Calculated properties

Calculations on MgAg2In2 (P-3m1) with r2SCAN meta-GGA yield an average atomic basin volume of magnesium from Bader analysis of 7.3 Å³, an average atomic basin volume of silver from Bader analysis of 24.7 Å³ and an average atomic basin volume of indium from Bader analysis of 24.9 Å³.